DFT results

With PBEsol+SOC, we obtain for CoLu2MgO6 (R-3) a density of states within about 0.2 eV of the Fermi level of 0.503 states/eV per atom, a largest spin moment on one atom of 0.736 μB and a largest orbital moment on one atom, in size of 0.063 μB.

Calculations on CdHg4Se4Te (Imm2) with PBEsol (remark: without LO-TO splitting) yield a highest zone-center phonon of 174 cm-1.

Calculations on CoSiTa4 (I422) (+1.6% axial strain along [110] at fixed cross-section) with r2SCAN (remark: without LO-TO splitting) yield a highest zone-center phonon of 425 cm-1.

Calculations on LiScIrP (F-43m) with PBEsol yield a shear modulus (Hill average) of 55.84 GPa, a Young's modulus (Hill average) of 148.6 GPa, an elastic constant C11 of 193.6 GPa, an elastic constant C12 of 121.9 GPa and an elastic constant C44 of 75.16 GPa.

With PBEsol, we obtain for AuMgZn2 (I4/mmm) a resistivity at 300 K of 6.6 μΩ cm.

Calculations on In2S3Sb2Se3 (R3m) (biaxially strained by -2% in the (0001) plane) with r2SCAN+D3(BJ) yield an energy relative to the unstrained cell of 7.465 meV/atom and a mean in-plane stress, positive in tension of -2.458 GPa.

Calculations on Be3Cd3SeTe5 (P3m1) with LDA yield an electron effective mass of 0.19 m_e.

Calculations on LuAu2GaS4 (I-4) with MS-PBEl yield a computed smallest direct gap of 0.946 eV.

Calculations on Ca2MgSe3 (Immm) with rev-vdW-DF2 yield a hole mass (harmonic mean over directions) of 0.388 m_e.

Calculations on SrI2 (R-3m) with r2SCAN+D3(BJ) yield a computed smallest direct gap of 4.655 eV.

Calculations on Ag2Au3Sn (P1) with r2SCAN yield a volume of 18.3 Å³/atom.

Calculations on V5Al (Cmmm) (at 15 GPa) with r2SCAN yield a density of states within about 0.2 eV of the Fermi level of 0.871 states/eV per atom.

With LDA (VWN), we obtain for η-AuSn4 (Ccce) (+1.6% axial strain along [001] at fixed cross-section) a density of states within about 0.2 eV of the Fermi level of 0.460 states/eV per atom.

With HISS, we obtain for Ge2Si3Sn3 (P3m1) (under 0.5 GPa) a computed band gap of 0.00 eV.

Calculations on InAlTe3 (P21/m) (on the lattice of BiAlTe3) with SCAN0 yield a computed smallest direct gap of 2.005 eV.

Calculations on orthorhombic PtSi (biaxially strained by +3% in the (100) plane) with HSE06 yield a density of states within about 0.2 eV of the Fermi level of 0.189 states/eV per atom, an energy relative to the unstrained cell of 26.29 meV/atom and a mean in-plane stress, positive in tension of 9.158 GPa.